First-principles data

## Sc$_{20}$Zr$_{7}$N$_{26}$ (space group R$\bar{3}$m)
DFT-r2SCAN results
formation energy: -2.12 eV atom⁻¹

## BaFe$_{2}$OS$_{2}$ (space group Pmmn)
DFT-r2SCAN results
formation energy: -1.50 eV atom⁻¹

## TlV2O5 (space group P21/c)
r²SCAN+U results
formation energy: -2.18 eV atom⁻¹

## CuZn2ScO4 (space group P-3m1)
DFT-r2SCAN results
formation energy: -2.11 eV atom⁻¹

## Mg$_{3}$Al$_{2}$Sb$_{4}$ (space group C2/c)
DFT-HSE06 results
formation energy: -0.33 eV atom⁻¹

## RePt$_{2}$ (space group P6$_{3}$/mmc)
DFT-r2SCAN results
formation energy: -0.09 eV atom⁻¹

## Os$_{2}$TaGa (space group Fm$\bar{3}$m)
DFT-PBEsol results
formation energy: -0.29 eV atom⁻¹

## Al$_{2}$SbAs (space group I$\bar{4}$2d)
DFT-HSE06 results
formation energy: -0.43 eV atom⁻¹